DFT results

formula  symmetry  system  method  total energy per atom referenced to zero strain [meV per atom]  stress along the uniaxial loading direction (positive for tension) [GPa]
In1 N5 Sc3 Y1  Cm  uniaxial strain ∥ [010]: +3.6%  PET-OMat-S+D3(BJ) (machine-learned potential)  14.86  10.66
rhombohedral antimony  R-3m  -2.25% [1-100] uniaxial strain, lateral dimensions fixed  SevenNet-l3i5 (machine-learned potential)  3.396  -1.520